Calculated properties

With optB88-vdW, we obtain for Cu3Rh2 (R-3m) (lattice fixed to that of Au2Cu3) a density of states within about 0.2 eV of the Fermi energy of 1.197 states/eV per atom, a near-E_F spin polarization of -56.07 % and a highest spin moment of any atom of 0.841 μB.
With HSEsol, we obtain for Ag3Pt (Pm-3m) (+3% [111] uniaxial strain) a density of states within about 0.2 eV of the Fermi energy of 0.245 states/eV per atom, a total energy per atom referenced to zero strain of 6.586 meV/atom and a uniaxial tensile stress (negative in compression) of 4.691 GPa.
Calculations on VZrSe2Te2 (P2/m) with HSE yield a density of states within about 0.2 eV of the Fermi energy of 0.234 states/eV per atom, a near-E_F spin polarization of 37.36 % and a highest spin moment of any atom of 1.862 μB.
Calculations on TaVGe (I4/mmm) with HSE12s yield a density of states within about 0.2 eV of the Fermi energy of 0.495 states/eV per atom.
With vdW-DF3-opt1, we obtain for cubic zirconium trialuminide a density of states within about 0.2 eV of the Fermi energy of 0.461 states/eV per atom and an average electron speed at the Fermi level of 7.056 10⁵ m/s.
Calculations on AlTi2HfB (P4/mmm) (lattice fixed to that of HfTi2InB) with BEEF-vdW yield a density of states within about 0.2 eV of the Fermi energy of 0.632 states/eV per atom.
Calculations on Mo2LaSi2N (I4/mmm) with r²SCAN+D3(BJ) yield a density of states within about 0.2 eV of the Fermi energy of 0.317 states/eV per atom.
Calculations on Pt2Mo (Immm) (-3% strain along [010], no Poisson relaxation) with HSEsol+SOC yield a density of states within about 0.2 eV of the Fermi energy of 0.448 states/eV per atom, an average electron speed at the Fermi level of 6.429 10⁵ m/s, a total energy per atom referenced to zero strain of 22.09 meV/atom and a uniaxial tensile stress (negative in compression) of -16.54 GPa.
Calculations on CrTiNa2S4 (P2/m) (lattice fixed to that of Na2TiCrSe4) with GGA-PBEsol (remark: doubtful) yield a density of states within about 0.2 eV of the Fermi energy of 0.400 states/eV per atom.
With LDA, we obtain for AlGa2Ca4 (R-3m) a density of states within about 0.2 eV of the Fermi energy of 0.556 states/eV per atom.
Calculations on ordered Sn0.5Ge0.25Si0.25 (Pmm2) (-0.75% [010] uniaxial strain) with HSE yield a density of states within about 0.2 eV of the Fermi energy of 0.016 states/eV per atom.
With HSE06+D3(BJ), we obtain for SnCuS3 (R-3) (-0.75% [0001] uniaxial strain) a density of states within about 0.2 eV of the Fermi energy of 0.487 states/eV per atom.
With HSE, we obtain for GaBNSb (P3m1) (under biaxial strain of +3.6% in the (0001) plane) a density of states within about 0.2 eV of the Fermi energy of 0.096 states/eV per atom.
Calculations on Ti4IrAu (P4/mmm) with HSE yield a density of states within about 0.2 eV of the Fermi energy of 0.290 states/eV per atom, a Hill shear modulus of 88.83 GPa, a modulus of elasticity (Hill average) of 227.4 GPa, a C11 of 315.2 GPa, a C12 of 89.92 GPa and a C13 of 139.3 GPa.
With LDA, we obtain for ScCaSb (I4/mmm) a density of states within about 0.2 eV of the Fermi energy of 1.195 states/eV per atom.
With GGA-PBEsol, we obtain for HfZr3N (Pm-3m) a density of states within about 0.2 eV of the Fermi energy of 0.825 states/eV per atom, a Hill shear modulus of 80.19 GPa, a modulus of elasticity (Hill average) of 203.6 GPa, a C11 of 235.9 GPa, a C12 of 103.0 GPa and a C44 of 90.92 GPa.